Simulation summary

formula; symmetry; functional; remark; energy of mixing from HgZn4Se3Te2 and HgZn4S3Te2 in the R3m structure [meV/atom]
HgZn4Se2STe2; R3m; DFT (PBEsol); doubtful: the cell and its end members may not have kept one structure; 3.541